Computed values

| Formula | Case | Method | Remark | Result |
|---|---|---|---|---|
| amorphous SiO2 film surface with an areal OH density of 4.1/nm² | reaction O-[C3H9Si]* + Ru(acac)3 → O-Ru(acac)2* + [C3H9Si]acac (Ru(acac)3 = tris(acetylacetonato)ruthenium) at a full inhibitor layer of (dimethylamino)trimethylsilane (bound by SiMe3(NMe2) + H* → SiC3H9* + C2H7N; 2.8 per nm²), less one molecule per cell,, slab cell with a surface area of 1.45 nm² | HSE06-D3(BJ)//r²SCAN+rVV10 | not checked against measurements; a higher saddle may lie on the way; crowded by its periodic images; one patch of a glass that a learned potential made; the slab has a lower form | barrier height measured from the adsorbed state 3.72 eV |
| silicon (100) surface in the 2×1 reconstruction with one hydrogen atom at each end of every dimer | etch step (*Si)2SiBr2 + HBr(g) → (*Si)SiBr3 + *SiH (HBr breaking the Si-Si back bond; once the site has reacted with 1 HBr), 1.18 nm² slab model | rev-vdW-DF2//r²SCAN+rVV10 | r2SCAN+rVV10 missed its lab check on barriers | barrier height ΔE‡ above the adsorbed pre-reaction complex 1.22 eV; transition state energy ETS referenced to the free reactants 1.02 eV; ΔE‡_rev 1.56 eV |
| H-covered Ge(001)-2×1 doped with a single Sb atom at the first atom's dimer-partner site | reaction H* + H* → H2(g) (recombinative desorption) at neighbouring atoms of two dimers in one row (Ge-H and Ge-H), no H bonded to Sb, surface unit cell of 2.56 nm² | r²SCAN+rVV10 | this method missed its lab check on barriers | barrier height 1.66 eV; reverse reaction barrier relative to the adsorbed product state 0.14 eV |
| Si(001)-(2×1)-H surface | reaction H* + H* → H2(g) (recombinative desorption) at the two atoms of one dimer (Si-H and Ge-H), lateral cell area of 2.36 nm² | RPBE//r²SCAN+rVV10 | r2SCAN+rVV10 missed its lab check on barriers; a higher saddle may lie on the way; other bonds change too; the surface rearranged as it relaxed | barrier height 2.09 eV; reverse reaction barrier relative to the adsorbed product state 0.68 eV |